DFT results

compound & space group & case & theory & remark & result \\
\hline
Cr6PdPtN2 & Fm-3m & - & optB88-vdW & - & density of states within about 0.2 eV of the Fermi level 1.391 states/eV per atom \\
TePI & P3m1, no. 156 & in the TeAsI lattice & HSE06+D3(BJ) & - & computed smallest direct gap 1.380 eV \\
pyrochlore Lu2Hf2O7 & Fd-3m & - & r2SCAN+D3(BJ)-ATM & - & formation energy -3.80 eV per atom \\
Pb3SnTe4 & R-3m, no. 166 & - & TASK & doubtful & hole mass (harmonic mean over directions) 0.137 m_e \\